At the r2SCAN+rVV10 with HSE06 band edges level, I$\bar{4}$2d ZnGeAs$_2$(110)/I$\bar{4}$2d CuAlSe$_2$(110) (remark: not checked against measurements) shows a valence-band offset (ZnGeAs$_2$ minus CuAlSe$_2$) of 0.84 eV and a conduction-band offset (ZnGeAs$_2$ minus CuAlSe$_2$) of -0.45 eV.